compound, case, functional, result
AlHCp adsorbed on Al/Cu-terminated η2-CuAl(001) (axes b < c < a), -, rev-vdW-DF2, shortest bond from adsorbate Al to surface Cu 2.56 Å; shortest bond from adsorbate Al to surface Al 2.56 Å; shortest bond from adsorbate H to surface Al 1.74 Å; Al-C bond length within the adsorbate 2.07 Å; longest C-C bond length within the adsorbate 1.46 Å; Al-H bond length within the adsorbate 1.75 Å
Al(N(CH3)2)2(acac) adsorbed on Al/Cu-terminated θ-CuAl2(101), acac: acetylacetonate, rev-vdW-DF2, shortest bond from adsorbate Al to surface Cu 2.46 Å; shortest bond from adsorbate Al to surface Al 3.02 Å; shortest bond from adsorbate N to surface Al 1.96 Å; longest C-C bond length within the adsorbate 1.50 Å; longest Al-O bond length within the adsorbate 1.88 Å; longest C-O bond length within the adsorbate 1.30 Å